First-principles data

Task: estimate the HSE06 on r2SCAN geometries result for a Ga atom (bonded to 4 O; 3.36 Å from the defect) at an O vacancy (charge +2; the missing O was bonded to 2 Ga; nearest metals Ga at 2.7 Å, Ga at 2.7 Å, Ga at 2.9 Å, Ga at 2.9 Å and Ga at 3.4 Å) in amorphous In-Ga mixed oxide with a molar In-to-Ga ratio of 1:5 (remark: such values missed their lab check; a learned potential made the glass; includes a lasting rearrangement of the glass; the sign means little, as η is near 1).
Answer: quadrupole coupling C_Q of ⁷¹Ga -17.5 MHz